Calculated properties

Formula  Space group  Method  Result
Ag2NaSbCl8  No. 2  r2SCAN+rVV10  distance to the next valence band 0.01 eV
SrUMoO6  C2/c  r2SCAN+U  net magnetic moment 0.00 μB/atom
AlRhBa  No. 62  r2SCAN  elastic constant (C11) 70.1 GPa; elastic constant (C12) 21.5 GPa; elastic constant (C13) 17.7 GPa; elastic constant (C22) 69.3 GPa; elastic constant (C23) 14.5 GPa; elastic constant (C33) 42.5 GPa
ZnRh2Ti  No. 123  r2SCAN  interband ε2 (3 eV) 30; interband ε2 (5 eV) 10
Pt3Bi2Sb2  P21/c  r2SCAN  field gradient Vzz (Bi) -18.6 ×10²¹ V/m²; field gradient's asymmetry (Bi) 0.36; quadrupole coupling size (Bi) 189 MHz; highest NQR line (Bi) 31.2 MHz; field gradient Vzz (Sb) 12.0 ×10²¹ V/m²; field gradient's asymmetry (Sb) 0.42
RuYGe2  No. 71  r2SCAN  volume 18.9 Å³/atom
C6H7N2NaO6  No. 2  HSE06  theoretical least direct gap 4.34 eV; theoretical band gap with spin-orbit coupling 4.34 eV
LiNdOSe  P4/nmm  r2SCAN  mean electron effective mass 0.46 m_e